Computed values

Formula & System & Functional & Remark & (+1/0) donor level below the conduction band [eV] & (+1/0) donor level above the valence band [eV] \\
\hline
single N-for-O substitution in amorphous-phase InGaZnO$_4$ & where the host O had one 1.83 Å bond to Ga and two bonds to Zn of 1.93 and 1.96 Å & DD-PBE0 & a learned potential made the glass; not checked against measurements, and a related check on crystals missed; a single hole may be bound too weakly; one site in one model; includes a lasting rearrangement of the glass & 1.91 & 1.62 \\